## L10 NiFe, uniaxially strained by +2.25% along [110]
LDA results
remark: without LO-TO splitting
top optical phonon: 301 cm-1

## Ba2CdSe2F2 (P-4m2), +1.2% shear strain between [100] and [001]
HSE06 results
calculated band gap: 2.89 eV

## HgZn4SeTe4 (No. 8)
CAM-B3LYP results
calculated smallest direct gap: 4.070 eV

## Sr2NiO3I (No. 129)
r2SCAN results
elastic constant C13: 14.45 GPa
elastic constant C33: 26.83 GPa
elastic constant C44: 10.45 GPa
largest spin moment on one atom: 0.984 μB
Poisson's ratio (Hill average): 0.247
longitudinal speed of sound in a polycrystal: 3.437 km/s

## MgHg2ZnTe4 (magnesium mercury zinc telluride) (No. 115), fixed CdHg2ZnTe4 cell
r2SCAN results
elastic constant C33: 52.40 GPa
elastic constant C44: 21.13 GPa
Poisson's ratio (Hill average): 0.324
longitudinal speed of sound in a polycrystal: 3.120 km/s
transverse speed of sound in a polycrystal: 1.591 km/s
elastic Debye temperature: 164.5 K

## CH4N2Se (No. 62)
mBJ results
mean electron mass: 1.92 m_e

## Ba2H3Br (No. 164)
HSE06 results
mean electron mass: 0.52 m_e

## BaO6 (barium oxide) (No. 15)
r2SCAN results
lattice constant a: 7.790 Å
lattice constant b: 6.498 Å
lattice constant c: 8.517 Å
density: 3.670 g/cm³
mean distance to the nearest neighbour: 1.521 Å
β of the conventional cell: 101.7 °